Computed values

According to DFT (PBE), fluorite-type SiO2 in Fm-3m (remark: doubtful: it includes the strain energy of another functional's geometry) has an energy per atom referenced to the P3221 structure of 1276 meV atom⁻¹.